Computed values

Task: estimate the r²SCAN+rVV10 result for Al<sub>3</sub>Zn<sub>4</sub>AgBa<sub>2</sub> (P-4m2).
Answer: density of states within about 0.4 eV of the Fermi energy 0.477 states/eV per atom

Q: What does PBEsol give for a neutral vacancy on the platinum sublattice (9-fold site) in Pt<sub>3</sub>YP (Pm) (30-atom cell)?
A: The density of states within about 0.4 eV of the Fermi energy is 0.482 states/eV per atom.

Task: estimate the PBEsol result for substitutional aluminum on the germanium site in Sc<sub>4</sub>Ge<sub>2</sub>Sb (I-42d) (1 in 8).
Answer: density of states within about 0.4 eV of the Fermi energy 0.733 states/eV per atom

Task: estimate the r²SCAN+D3(BJ) result for the (010) surface of CuV<sub>3</sub> (Cmmm) (9.7 Å film).
Answer: E<sub>surf</sub> 3.05 J/m²

Q: What does TM give for Al<sub>2</sub>In<sub>2</sub>BAs<sub>5</sub> (R3m) (remark: doubtful: it includes the strain energy of another functional's geometry)?
A: The formation energy per atom is -0.04 eV per atom.

Q: What does r2SCAN give for a neutral vacancy on the zinc sublattice (site 3 of 3) in Zn<sub>6</sub>Sr<sub>5</sub> (Cmmm) (33-atom cell)?
A: The average displacement of first-nearest-neighbor atoms away from the defect site is 0.194 Å and the greatest distance moved by any host atom is 0.258 Å.

Task: estimate the LDA result for the neutral indium self-interstitial in ordered In<sub>0.75</sub>Al<sub>0.25</sub>As (P-4m2) (32-atom cell).
Answer: computed energy separation between the highest filled and lowest empty states 0.000 eV

Q: What does r2SCAN give for the (11-20) surface of Zr<sub>3</sub>C<sub>2</sub> (R-3m) (5.0 Å film)?
A: The density of states within about 0.2 eV of the Fermi energy is 0.706 states/eV per atom.